{"compound": "LiLaPH", "space_group": "P4/nmm", "method": "r2SCAN + SOC", "valence split off energy [eV]": 0.099, "valence spin splitting [meV]": 0.00, "valence spin splitting coefficient α [eV Å]": 0.00, "conduction spin splitting [meV]": 0.00, "conduction spin splitting coefficient α [eV Å]": 0.00}
{"compound": "ZrTi2Pd4Sb4", "space_group": "I-42m", "method": "r2SCAN + SOC", "valence split off energy [eV]": 0.13, "valence spin splitting [meV]": 0.00, "conduction spin splitting [meV]": 11, "conduction spin splitting coefficient α [eV Å]": 0.07}
{"compound": "RbGaPH", "space_group": "#156", "method": "r2SCAN + SOC", "valence split off energy [eV]": 0.072, "valence spin splitting [meV]": 7, "valence spin splitting coefficient α [eV Å]": 0.24, "conduction spin splitting [meV]": 0.00}
{"compound": "AgInSe2", "space_group": "Pna21", "method": "r2SCAN + SOC", "valence split off energy [eV]": 0.20, "valence spin splitting [meV]": 0.00, "valence spin splitting coefficient α [eV Å]": 0.16, "conduction spin splitting [meV]": 0.00, "conduction spin splitting coefficient α [eV Å]": 0.10}
{"compound": "CaYCuSe3", "space_group": "#63", "method": "r2SCAN + SOC", "valence split off energy [eV]": 0.20, "valence spin splitting [meV]": 0.00, "valence spin splitting coefficient α [eV Å]": 0.00, "conduction spin splitting [meV]": 0.00, "conduction spin splitting coefficient α [eV Å]": 0.00}
{"compound": "BaSr2S3", "space_group": "#164", "method": "r2SCAN + SOC", "valence split off energy [eV]": 0.11, "valence spin splitting [meV]": 0.00, "valence spin splitting coefficient α [eV Å]": 0.00, "conduction spin splitting [meV]": 0.00, "conduction spin splitting coefficient α [eV Å]": 0.00}
{"compound": "Mg3HfZr2N6", "space_group": "#12", "method": "r2SCAN + SOC", "valence split off energy [eV]": 0.062, "valence spin splitting [meV]": 0.00, "valence spin splitting coefficient α [eV Å]": 0.00, "conduction spin splitting [meV]": 0.00, "conduction spin splitting coefficient α [eV Å]": 0.00}
{"compound": "Ga4SnSb2Te", "space_group": "I-42m", "method": "r2SCAN + SOC", "valence split off energy [eV]": 0.67, "valence spin splitting [meV]": 0.00, "conduction spin splitting [meV]": 0.00, "conduction spin splitting coefficient α [eV Å]": 0.10}
{"compound": "NaCu3TiSe4", "space_group": "#215", "method": "r2SCAN + SOC", "valence split off energy [eV]": 0.027, "valence spin splitting [meV]": 0.00, "conduction spin splitting [meV]": 0.00}
{"compound": "SrCaZnAsP", "space_group": "#36", "method": "r2SCAN + SOC", "valence split off energy [eV]": 0.15, "valence spin splitting [meV]": 7, "valence spin splitting coefficient α [eV Å]": 0.33, "conduction spin splitting [meV]": 0.00}
{"compound": "Y2HgS4", "space_group": "#227", "method": "r2SCAN + SOC", "valence split off energy [eV]": 0.054, "valence spin splitting [meV]": 0.00, "valence spin splitting coefficient α [eV Å]": 0.00, "conduction spin splitting [meV]": 0.00, "conduction spin splitting coefficient α [eV Å]": 0.00}
{"compound": "BeSe", "space_group": "P4/nmm", "method": "r2SCAN + SOC", "valence split off energy [eV]": 0.43, "valence spin splitting [meV]": 0.00, "valence spin splitting coefficient α [eV Å]": 0.00, "conduction spin splitting [meV]": 0.00, "conduction spin splitting coefficient α [eV Å]": 0.00}
{"compound": "LiCuI2", "space_group": "#122", "method": "r2SCAN + SOC", "valence split off energy [eV]": 0.32, "valence spin splitting [meV]": 0.00, "valence spin splitting coefficient α [eV Å]": 0.06, "conduction spin splitting [meV]": 0.00}
{"compound": "Sc2S3", "space_group": "Pnma", "method": "r2SCAN + SOC", "valence split off energy [eV]": 0.083, "valence spin splitting [meV]": 0.00, "valence spin splitting coefficient α [eV Å]": 0.00, "conduction spin splitting [meV]": 0.00, "conduction spin splitting coefficient α [eV Å]": 0.00}
{"compound": "Al8SbAs7", "space_group": "#216", "method": "r2SCAN + SOC", "valence split off energy [eV]": 0.40, "valence spin splitting [meV]": 0.00, "conduction spin splitting [meV]": 0.00}
{"compound": "scandium sesquitelluride (Sc2Te3)", "space_group": "#166", "method": "r2SCAN + SOC", "valence split off energy [eV]": 0.89, "valence spin splitting [meV]": 0.00, "valence spin splitting coefficient α [eV Å]": 0.00, "conduction spin splitting [meV]": 0.00, "conduction spin splitting coefficient α [eV Å]": 0.00}
{"compound": "ZnGeAsP", "space_group": "#9", "method": "r2SCAN + SOC", "valence split off energy [eV]": 0.19, "valence spin splitting [meV]": 0.00, "valence spin splitting coefficient α [eV Å]": 0.33, "conduction spin splitting [meV]": 0.00, "conduction spin splitting coefficient α [eV Å]": 0.24}
{"compound": "CuGaI2Br2", "space_group": "#1", "method": "r2SCAN + SOC", "valence split off energy [eV]": 0.20, "valence spin splitting [meV]": 10, "valence spin splitting coefficient α [eV Å]": 0.13, "conduction spin splitting [meV]": 13, "conduction spin splitting coefficient α [eV Å]": 0.29}
{"compound": "Cd2SnSiP4", "space_group": "I-4", "method": "r2SCAN + SOC", "valence split off energy [eV]": 0.077, "valence spin splitting [meV]": 0.00, "conduction spin splitting [meV]": 0.00}
{"compound": "PdF2-type magnesium difluoride", "method": "r2SCAN + SOC", "valence split off energy [eV]": 0.036, "valence spin splitting [meV]": 0.00, "valence spin splitting coefficient α [eV Å]": 0.00, "conduction spin splitting [meV]": 0.00, "conduction spin splitting coefficient α [eV Å]": 0.00}
{"compound": "MgBeTe2", "space_group": "#122", "method": "r2SCAN + SOC", "valence split off energy [eV]": 0.87, "valence spin splitting [meV]": 0.00, "conduction spin splitting [meV]": 0.00}
{"compound": "YScSe3", "space_group": "#12", "method": "r2SCAN + SOC", "valence split off energy [eV]": 0.43, "valence spin splitting [meV]": 0.00, "valence spin splitting coefficient α [eV Å]": 0.00, "conduction spin splitting [meV]": 0.00, "conduction spin splitting coefficient α [eV Å]": 0.00}
{"compound": "RbK2Bi", "space_group": "#225", "method": "r2SCAN + SOC", "valence split off energy [eV]": 1.47, "valence spin splitting [meV]": 0.00, "valence spin splitting coefficient α [eV Å]": 0.00, "conduction spin splitting [meV]": 0.00, "conduction spin splitting coefficient α [eV Å]": 0.00}
{"compound": "CsLiZnTe2", "space_group": "#119", "method": "r2SCAN + SOC", "valence split off energy [eV]": 0.84, "valence spin splitting [meV]": 0.00, "valence spin splitting coefficient α [eV Å]": 0.06, "conduction spin splitting [meV]": 0.00, "conduction spin splitting coefficient α [eV Å]": 0.22}